r²SCAN run on monoclinic HfO2, P-on-O substitution, net defect charge +5, phosphorus displaced on relaxation to a quasi-interstitial position by the empty threefold oxygen site finished: 3rd shortest P–Hf distance, counting neighbors of P and of its unrelaxed position = 2.81 angstrom, radial force constant for the 3rd shortest P–Hf contact (counting Hf atoms neighbouring P or its unrelaxed site) = 6.1 eV/Å², 5th shortest P···O contact distance among O atoms adjacent to P or to its initial position = 3.04 angstrom, k_stretch(P–O) for the 5th closest O to P among those adjacent to it or to its initial site = 0.1 eV/Å²